Calculations on hexagonal close-packed Pd with PBE yield a lowest optical phonon at the zone centre (negative if imaginary) of 64.12 cm⁻¹.